ferroelectric orthorhombic ZrO2, indium substituting for zirconium, under the most favorable growth conditions for the defect by r2SCAN with HSE06 band edges (remark: further charges may be stable) → formation energy with Fermi level at valence band top (charge +1) 1.41 eV, formation energy with Fermi level at valence band top (charge 0) 2.11 eV, formation energy with Fermi level at valence band top (charge -1) 2.91 eV
L12 Pt3Ag (space group Pm-3m), dilute Cu solute by r2SCAN (remark: it replaces Ag; with a chemical potential of -0.16 eV for the replaced atom) → heat of solution from its element -0.64 eV
rhombohedral CuGeAsTe (space group R3m, no. 160) by r2SCAN+rVV10 → states at Fermi level with spin-orbit coupling 0.25 per eV per atom
TlZnPO4 (space group P21), (101) surface, ending in O over Tl2O by r2SCAN → surface energy 0.37 J/m²
SbP5 (space group Cm) by r2SCAN+rVV10 → calculated least direct gap 0.88 eV, calculated band gap with spin-orbit coupling 0.66 eV
Sr5Al2As6 (space group Pbam), (010) surface, ending in Sr over Sr and As by r2SCAN+rVV10 → work function 1.83 eV
GaN, fluorine–manganese defect pair (F_N–Mn_Ga) by HSE06 → transition level above valence band (+2/+1) 0.70 eV, transition level below conduction band (+2/+1) 2.50 eV, transition level above valence band (+1/-1) 3.06 eV, transition level below conduction band (+1/-1) 0.13 eV
tetragonal MnPd12Ag3 (space group P4/mmm, no. 123), neutral vacant silver site, 2g site at (0, 0, 0.25), under Ag-rich conditions by r2SCAN → unrelaxed formation energy 1.62 eV, change of net moment 0.5 μB
KTaP2O6(P2O7) (space group P212121), Tm on K's site by r2SCAN with HSE06 band edges (remark: further charges may be stable; 4f levels left out) → transition level above valence band (+2/+1) 3.79 eV, transition level below conduction band (+2/+1) 1.65 eV
monoclinic Sr2ZnWO6, vacant oxygen site, crystallographic site 4e at (0.31, 0.24, 0.03), synthesis conditions most favoring the defect by r2SCAN with HSE06 band edges (remark: further charges may be stable; The perfect crystal gains by a distortion that a defect or a carrier set off in another calculation, so it is probably unstable at 0 K, and these numbers are for the undistorted form) → formation energy with Fermi level in mid gap -0.23 eV
hexagonal Y3CuGeS7 (space group P63, no. 173), zirconium substituting for yttrium by HSE06 → transition level above valence band (+1/0) 2.00 eV, transition level below conduction band (+1/0) 0.86 eV, transition level above valence band (0/-3) 2.47 eV, transition level below conduction band (0/-3) 0.39 eV
(001) monoclinic BaNi2S4 surface (space group P21/m, no. 11), top layer Ba (out of BaS), then S (out of BaS) and S, from the bulk band edges by r2SCAN → electron affinity 2.17 eV
(100) cubic Mn4Al13Si4 surface (space group F-43m, no. 216), top layer half a layer of Al, then 5 Al, Al, 2 Si, 2 Mn and Al by r2SCAN → work function 4.22 eV
rhombohedral Hf3Co8Cu (space group R3m, no. 160), neutral vacant hafnium site, 3a site (0, 0, 0.51), Hf-rich conditions by r2SCAN → unrelaxed formation energy 3.23 eV, change of net moment 2.3 μB
orthorhombic In2Se3 (space group Imm2, no. 44), magnesium substituting for indium by HSE06 (remark: further charges may be stable) → transition level above valence band (0/-1) 0.36 eV, transition level below conduction band (0/-1) 0.78 eV
(001) orthorhombic Ni3Sn2 surface, top layer Sn, then 3 Ni by r2SCAN → surface energy 1.29 J/m²